compound, symmetry, system, method, calculated band gap [eV]
Sb4S3Te3, C2/m, at 2 GPa, PBE+D3(BJ), 0.00